Computed values

Formula  System  Functional  Remark  Result
amorphous In-Ga mixed oxide with a molar In-to-Ga ratio of 1:1  O atom (bonded to 1 In and 2 Ga; 3.39 Å from the defect) at an O vacancy (charge +2; the missing O was bonded to 2 In and 1 Ga; nearest metals In at 2.3 Å, In at 2.4 Å, Ga at 3.3 Å, In at 3.4 Å and In at 3.6 Å)  HSE06 on r²SCAN geometries  such values missed their lab check; a learned potential made the glass  ¹⁷O QCC (C_Q) 6.53 MHz
amorphous indium gallium zinc oxide with an atomic ratio of In:Ga:Zn = 1:1:2  O atom (bonded to 2 In and 1 Ga; 2.98 Å from the defect) at an O vacancy holding one H (charge -1; as H on metal; the missing O was bonded to 2 In and 2 Zn; nearest metals Zn at 1.7 Å, Zn at 2.0 Å, In at 2.1 Å, In at 2.1 Å and In at 3.1 Å)  DFT (r2SCAN)  such values missed their lab check; a learned potential made the glass; it may ionize in a larger cell; metals trap two of the electrons, and in HSE06 such forms are almost never as stable as charge +1  ¹⁷O QCC (C_Q) 5.77 MHz; asymmetry parameter of the nuclear quadrupole interaction 0.07
amorphous indium gallium zinc oxide with an atomic ratio of In:Ga:Zn = 3:1:1  O atom (bonded to 1 In, 1 Ga and 1 Zn; 3.61 Å from the defect) at an O vacancy holding two H (charge 0; as two H on metals; the missing O was bonded to 2 In and 1 Ga; nearest metals In at 1.8 Å, Ga at 2.0 Å, In at 2.9 Å, Zn at 3.1 Å and In at 3.3 Å)  DFT (r2SCAN)  such values missed their lab check; a learned potential made the glass; includes a lasting rearrangement of the glass  ¹⁷O QCC (C_Q) 5.26 MHz; asymmetry parameter of the nuclear quadrupole interaction 0.82
Ga$_{2}$O$_{3}$ in the amorphous state  O atom (bonded to 2 Ga; 3.98 Å from the defect) at an O vacancy with one H 3.0 Å away (charge -1; as H on metal; the missing O was bonded to 3 Ga; the metals nearest to the vacant site are Ga at 1.5 Å, Ga at 1.8 Å, Ga at 2.3 Å, Ga at 3.2 Å and Ga at 3.5 Å)  LAK on r²SCAN geometries  such values missed their lab check; a learned potential made the glass; metals trap two of the electrons  ¹⁷O QCC (C_Q) -6.24 MHz